Simulation summary

[LAK] Al on Ti's site in a stack of monoclinic HfO2(001) between TiN(111) electrodes, in the electrode's outer plane at interface 1, at a site bonded to 1 Hf + 3 N + 1 O, 6.3×10¹³ per cm² (remark: one site in one model; not checked against measurements): formation energy with EF pinned to the electrode's Fermi level, against fcc Al and hcp Ti = 1.21 eV